DFT results

| Compound | Symmetry | System | Functional | Remark | Result | observed |
|---|---|---|---|---|---|---|
| NbRu₅NiAl₅ | I4̄m2 | neutral ruthenium vacancy defect (v_Ru) (next to 6 Al, 2 Nb and 6 Ru), 24-atom supercell, elemental reference states | GAM | doubtful: it includes the strain energy of another functional's geometry | formation energy E_f 3.38 eV | - |
| Pt₄AuZn₃ | Fmmm | - | r²SCAN | - | lattice constant a 5.699 Å; b lattice parameter 5.701 Å; unit-cell edge length c 14.60 Å; calculated density 16.43 g/cm^3; mean NN distance 2.680 Å; mean interatomic distance between gold and its 12 nearest neighbouring atoms 2.814 Å | - |
| BiTeO₃I | P2₁/c | lead dopant on a bismuth site (Pb_Bi), 1 in every 4 substituted | LDA | doubtful: it includes the strain energy of another functional's geometry | energy of substitution 1.23 eV | - |
| TiRu₂Pt₂Al₃ | P4mm | - | PBEsol | - | elastic constant C33 391.3 GPa; elastic constant C44 98.35 GPa; Poisson's ratio (Voigt–Reuss–Hill average) 0.305; longitudinal wave velocity of the polycrystalline aggregate 5.660 km/s; shear sound speed (polycrystalline) 2.997 km/s; Debye temperature (elastic) 414.1 K | - |
| MgAgP | F4̄3m | (110) slab, film 6.4 angstroms in thickness | HSE12s | - | electron affinity 3.98 eV | - |
| Au3Cu2 | C2/m | (001) surface, 8.9 Å film | EAM (force field) | - | surface energy σ 1.71 J/m² | Cu0.4Au0.6 (alloy): mean surface energy = 0.91 J/m² (1123 K) |
| Ba₃Sr₃La₂In₈ | I4/mmm | - | PBEsol | - | formation energy per atom -0.46 eV/atom | - |
| Zr₂Pd₂InSb | I4̄2d | - | PET-OMAD-S (machine-learned potential) | - | incompressibility 122 GPa | - |
| MgYCu | P6̄2m | lutetium dopant on an yttrium site (Lu_Y), 11.1% Lu doping | r²SCAN | - | lattice constant a 7.433 Å; unit-cell edge length c 3.983 Å; mean dopant–neighbour distance over the 11 closest atoms 3.148 Å; ΔV/V (per-atom volumes) -0.649 % | - |
| NbCoAl₅ | P4/mmm | neutral niobium-on-cobalt antisite (Nb_Co), 28 atoms/cell | r²SCAN | - | average displacement of first-nearest-neighbor atoms away from the defect site 0.105 Å; greatest distance moved by any host atom 0.106 Å | - |
| Sc5Sb3PSe | Cm | - | PBEsol | - | mean density of states in a window of roughly ±0.4 eV centred on EF 0.301 states/eV per atom; ΔE_mix vs. I4/m Sc₅Sb₄Se and I4/m Sc₅P₄Se 30.38 meV/atom | - |
| Sc₄Co₃Cu | P4/mmm | - | PBEsol | - | lattice constant a 3.074 Å; unit-cell edge length c 12.74 Å; calculated density 5.795 g/cm^3; mean NN distance 2.675 Å; mean interatomic distance between cobalt and its 8 nearest neighbouring atoms 2.667 Å | - |
| Pb3Sn2Se2Te3 | C2/m | (100) surface, 6.4 Å film | PBEsol | - | electron affinity 4.24 eV | - |
| Bi₂Sb₂SeTe₅ | Cm | - | rev-vdW-DF2 | - | lattice constant a 7.499 Å; b lattice parameter 4.334 Å; unit-cell edge length c 20.30 Å | - |
| CaSc₂Zn₉ | C2/m | (100) slab, film 12.8 angstroms in thickness | HISS | doubtful: it includes the strain energy of another functional's geometry | surface energy σ 1.29 J/m² | - |
| ZrCu₃ | P6₃/mmc | (0001) slab, film 4.2 angstroms in thickness | HISS | doubtful | mean density of states in a window of roughly ±0.2 eV centred on EF 0.648 states/eV per atom | - |
| Nb₃B₄ | Immm | (010) slab, film 6.6 angstroms in thickness | r²SCAN | - | surface energy σ 3.83 J/m² | - |
| Ag2HgI4 | P-42m | Au substituting for Hg, 1 in 4 | vdW-DF2 | doubtful: it includes the strain energy of another functional's geometry | energy of substitution 0.73 eV | - |
| LaIr₂SnGe | Cmme | - | LDA | - | mean density of states in a window of roughly ±0.4 eV centred on EF 0.591 states/eV per atom | - |
| Ti₈Mn₂Co₃Rh₃ | I4/mmm | - | PET-OMat-S (machine-learned potential) | - | incompressibility 169 GPa | - |
| SnSi₃C₂Ge₂ | Pm | bismuth dopant on a tin site (Bi_Sn) (site 1 of 2), 1 in every 4 substituted | PBEsol | - | energy of substitution 1.61 eV | - |
| Pt₁₂PdIn₃ | P4/mmm | neutral palladium-on-indium antisite (Pd_In) (site 2 of 2), 32 atoms/cell | r²SCAN | - | mean density of states in a window of roughly ±0.4 eV centred on EF 0.882 states/eV per atom | - |
| Rh₂ZnIn₂ | P4/mbm | (100) slab, film 9.8 angstroms in thickness | r²SCAN | - | surface energy σ 1.76 J/m² | - |
| YMn₂B₂ | I4/mmm | - | PBEsol | - | lowest optical phonon frequency at Γ (imaginary shown as negative) 183.7 cm⁻¹ | - |
| Ba4Au2O | I4/mmm | - | MACE-MPA-0 (machine-learned potential) | - | GH 13.65 GPa; E_VRH 35.52 GPa; elastic constant C11 53.14 GPa; elastic constant C12 17.23 GPa; elastic constant C13 19.58 GPa; elastic constant C33 48.59 GPa | - |
| ThCd₂ | P6/mmm | (112̄0) slab, film 12.5 angstroms in thickness | HISS | doubtful: it includes the strain energy of another functional's geometry | surface energy σ 1.01 J/m² | - |
| Ti₁₅VMo₈Co₈ | F4̄3m | - | rMS-RPBEl | - | mean density of states in a window of roughly ±0.4 eV centred on EF 0.817 states/eV per atom | - |
| VPt₂Pd₆ | Fmmm | neutral vanadium-on-palladium antisite (next to 8 Pd, 3 Pt and 1 V), 27 atoms/cell | r²SCAN | - | average displacement of first-nearest-neighbor atoms away from the defect site -0.039 Å; greatest distance moved by any host atom 0.102 Å | - |
| YPt₂Si | Pnma | - | LDA | doubtful: it includes the strain energy of another functional's geometry | formation energy per atom -1.21 eV/atom | - |
| YScPd | P31m | Zn substituting for Sc, 1 in 9 | r2SCAN+SOC | - | mean density of states in a window of roughly ±0.4 eV centred on EF 0.937 states/eV per atom | - |
| Cs₂LiAlCl₆ | P3̄m1 | - | r2SCAN-L | doubtful: it includes the strain energy of another functional's geometry | formation energy per atom -2.04 eV/atom | - |
| Mn5Ir | P-62m | (10-10) surface, 11.3 Å film | r²SCAN | doubtful: it includes the strain energy of another functional's geometry | surface energy σ 3.30 J/m² | - |